Formula  Symmetry  Functional  Result
AsK3Se3  P213  r²SCAN+rVV10  highest phonon frequency 253 cm-1; highest longitudinal phonon frequency at gamma 253 cm-1; mean phonon frequency 119 cm-1; Debye temperature of the mean phonon frequency 228 K; widest phonon gap 60 cm-1; zero point energy 22.1 meV/atom
potassium lithium hafnium fluoride (KLiHfF6)  P-31c  DFT (r2SCAN)  highest phonon frequency 594 cm-1; mean phonon frequency 255 cm-1; Debye temperature of the mean phonon frequency 490 K; widest phonon gap 67 cm-1; zero point energy 47.5 meV/atom; isochoric specific heat at 298 K 0.567 J/(g K)